{"formula": "single-atom Zn on a free-standing graphene monolayer with a 4-atom vacancy (central C + 3 first neighbours)", "case": "at the transition state for passing through", "xc": "r²SCAN+rVV10", "remark": "the spin state depends on the k-mesh; a lower path may be missing", "Hirshfeld magnetic moment of Zn [μ_B]": 0.26, "total magnetization [μ_B]": 1}